Simulation summary

When MoSeBr in F-43m is calculated with r2SCAN+rVV10, the net magnetic moment μ is 0.00 μB/atom.
We ran r2SCAN+rVV10 on Ca6MoH12 in R-3, no. 148 and found that its net magnetic moment μ is 0.00 μB/atom.
When Lu3ScV4O16 in P-4m2, no. 115 is calculated with r²SCAN, the net magnetic moment μ is 0.00 μB/atom.
When antiperovskite La3SnN is calculated with r²SCAN, the net magnetic moment μ is 0.00 μB/atom.
We ran r2SCAN+rVV10 on TiSeBr in P21/m and found that its net magnetic moment μ is 0.00 μB/atom.
When Ni5Al3Si7 in Cmmm, no. 65 is calculated with r²SCAN, the net magnetic moment μ is 0.00 μB/atom.
When LaEuAl4 in F-43m is calculated with r²SCAN (remark: the magnetic order is undecided), the net magnetic moment μ is 1.22 μB/atom.
When CsPd3Bi2 in I4mm is calculated with r2SCAN+rVV10, the net magnetic moment μ is 0.00 μB/atom.
We ran r²SCAN on Cu2Zn8S9 in P3m1, no. 156 and found that its net magnetic moment μ is 0.00 μB/atom.
When MgAl2Te4 in R3m, no. 160 is calculated with vdW-DF3-opt2, the net magnetic moment μ is 0.00 μB/atom.
When SnI2 in R-3m is calculated with rev-vdW-DF2, the net magnetic moment μ is 0.00 μB/atom.
When KBa2PdH5 in I4/mcm is calculated with r²SCAN, the net magnetic moment μ is 0.00 μB/atom.
We ran r²SCAN on Sc2Rh3Ir in P63/mmc, no. 194 and found that its net magnetic moment μ is 0.00 μB/atom.
We ran r²SCAN on AcThB2C2 in P2/m, no. 10 and found that its net magnetic moment μ is 0.00 μB/atom.
When KGe2N3 in Cmc21, no. 36 is calculated with r²SCAN, the net magnetic moment μ is 0.00 μB/atom.
When SmCu4Al8 in I4/mmm, no. 139 is calculated with BEEF-vdW (remark: 4f moments left out), the net magnetic moment μ is 0.00 μB/atom.